formula & theory & remark & common logarithm of an upper bound on the high-pressure-limit rate constant in s⁻¹ at 200 °C & common logarithm of an upper bound on the high-pressure-limit rate constant in s⁻¹ at 300 °C & common logarithm of an upper bound on the high-pressure-limit rate constant in s⁻¹ at 400 °C \\
\hline
gas-phase reaction Ir(EtCp)(C2H4)2 → Ir(C2H4)2 + EtCp & a collision-limit estimate on r2SCAN-D4//PBE0-D3(BJ) & not checked against measurements & -16.2 & -9.8 & -5.3 \\